First-principles data

[DFT (r2SCAN)] AuScSi in P-62m, #189: theoretical band-gap energy = 0.00 eV
[DFT (r2SCAN)] PtBaKAs in Pnma, #62: mass density = 6.75 g/cm^3, crystal binding energy relative to isolated atoms = 3.71 eV atom⁻¹, total density of states (TDOS) at E_F = 0.121 per eV per atom
[DFT (r2SCAN)] MnZnS2 in P-4m2, #115: formation energy per atom = -1.04 eV atom⁻¹
[DFT (r2SCAN)] Al4Pt4Y in P4/nmm, #129: cell volume per atom = 16.6 A^3/atom
[DFT (r2SCAN)] NiMnAs in Pnma, #62: elastic shear modulus = 40 GPa, Young's modulus of elasticity = 108 GPa
[a learned potential, on a structure that the potential relaxed and DFT didn't] CrLi3N3 in Cmc21, #36: MLIP-relaxed volume (no DFT relaxation) = 10.27 A^3/atom, MLIP formation energy (MLIP-relaxed structure, no DFT relaxation) = -0.530 eV atom⁻¹, machine-learned force field energy above the hull of competing phases (MLFF-optimised geometry, not optimised by DFT) = 88 meV/atom
[r2SCAN+rVV10] Hg3BiI3 in P31m, #157: formation energy per atom = -0.24 eV atom⁻¹
[r2SCAN+U] VSmNaO4 in P-421m, #113: mass density = 5.55 g/cm^3, E_hull (compound itself excluded from the hull) = 17 meV/atom
[r2SCANh] La2H4Te in P-3m1: theoretical band-gap energy = 1.59 eV
[rev-vdW-DF2] thallous hydroxide in R-3m, #166: cell volume per atom = 17.7 A^3/atom
[r2SCANh] TiThRa2O6 in Fm-3m, #225: theoretical direct gap E_g^dir = 4.23 eV, mass density = 8.70 g/cm^3, E_hull (compound itself excluded from the hull) = 68 meV/atom
[DFT (r2SCAN)] chromium monoxide in P42/mmc, #131: formation energy per atom = -1.95 eV atom⁻¹
[DFT (r2SCAN)] RhFe3O6 in R3, #146: net magnetization = 0.50 μ_B/atom
[hybrid DFT (HSE06)] HfMg2Br6 in P3m1, #156: theoretical direct gap E_g^dir = 1.60 eV
[DFT (r2SCAN)] NiLuSi3 in Cmmm, #65: formation energy per atom = -0.67 eV atom⁻¹
[Slack's formula on r2SCAN's elastic constants] potassium tetrabromomercurate(II) in Fd-3m, #227: κ_lat at 300 K from Slack's equation = 0.1 W/(m K)
[DFT (r2SCAN)] ScTmTeS2 in Imm2, #44: formation energy per atom = -2.03 eV atom⁻¹
[DFT (r2SCAN)] Sn2CuCo3Zr2 in P-4m2, #115: net magnetization = 0.38 μ_B/atom
[hybrid DFT (HSE06)] zincblende zinc polonide: theoretical band-gap energy = 0.47 eV
[DFT (r2SCAN)] Cu2SrSiP3 in P42/mmc, #131: cell volume per atom = 18.9 A^3/atom
[r2SCAN+rVV10] TlSc2F7 in Cmmm: mass density = 5.01 g/cm^3, E_hull (compound itself excluded from the hull) = -27 meV/atom, crystal binding energy relative to isolated atoms = 5.55 eV atom⁻¹
[r2SCAN+U] VTiLa2O6 in P21/c, #14: formation energy per atom = -3.46 eV atom⁻¹
[r2SCAN+U] indium orthoniobate in Pnc2, #30: net magnetization = 0.00 μ_B/atom
[DFT (r2SCAN)] OsRe3Sc2 in P63/mmc, #194: net magnetization = 0.00 μ_B/atom
[r2SCAN, harmonic] double perovskite barium lutetium tantalate: lowest Γ-point optical phonon frequency (r2SCAN, negative if imaginary) = -7 cm-1, highest Γ-point phonon frequency without LO-TO splitting (r2SCAN) = 825 cm-1, r2SCAN frequency of the softest cell-doubling mode (imaginary shown as negative) = 78 cm-1, r²SCAN maximum phonon frequency ω_max = 825 cm-1, frequency of the octahedral tilting phonon from r2SCAN (imaginary values given as negative) = -7 cm-1
[DFT (r2SCAN)] monocalcium silicate in I4/mcm, #140: mass density = 4.24 g/cm^3, E_hull (compound itself excluded from the hull) = 194 meV/atom, crystal binding energy relative to isolated atoms = 6.14 eV atom⁻¹; vs experiment: CaSiO3 (wollastonite, P-1): density 2.9 g/cm³ (specific gravity)
[r2SCAN+rVV10] strontium pernitride in I4/mmm, #139: site magnetic moment (max.) = 0.26 μ_B, volume magnetization μ_0M = 0.00 T, energy gain of the FM state over the most stable alternative spin configuration = -60 meV per magnetic atom
[r2SCAN+U] ZnFe3O10P2 in C2, #5: cell volume per atom = 11.2 A^3/atom
[DFT (r2SCAN)] LiSbB2O6 in P-31c, #163: mass density = 4.19 g/cm^3, E_hull (compound itself excluded from the hull) = 16 meV/atom, crystal binding energy relative to isolated atoms = 5.55 eV atom⁻¹
[DFT-PBE] Cs2SnTe3 in Cmcm: cell volume per atom = 54.2 A^3/atom
[DFT (r2SCAN)] GaNiZr in P-62m, #189: compression modulus = 154 GPa
[DFT (r2SCAN)] V2CuS4 in I41/amd, #141: mass density = 4.07 g/cm^3, E_hull (compound itself excluded from the hull) = 16 meV/atom, crystal binding energy relative to isolated atoms = 4.58 eV atom⁻¹, total density of states (TDOS) at E_F = 0.37 per eV per atom; vs experiment: V2CuS4 (spinel, Fd-3m): density 4.12 g/cm³ (X-ray density)